Simulation summary

Crystal & Case & Theory & Remark & Harmonic-oscillator adsorption free energy at 10 Pa, 200 °C [eV] & Harmonic-oscillator adsorption free energy at 10 Pa, 300 °C [eV] & Harmonic-oscillator adsorption free energy at 10 Pa, 400 °C [eV] \\
\hline
HiPr-amd adsorbed on Cu(111) & HiPr-amd: N,N'-diisopropylacetamidine & rev-vdW-DF2 & this method missed its lab check on binding energies & 0.36 & 0.65 & 0.94 \\